Calculated properties

Within r²SCAN, ScYGeO₅ in C2/c is found to have an electron effective mass of 0.50 electron masses.
Ga₃InTe₄ in P6₃mc was studied in r²SCAN+rVV10, where its bulk over shear modulus equals 1.58, its longitudinal sound speed equals 2.91 km/s, its transverse sound speed equals 1.71 km/s, its mean sound speed equals 1.89 km/s, its Debye temperature equals 178 K and its minimum lattice thermal conductivity equals 0.35 W/(m K).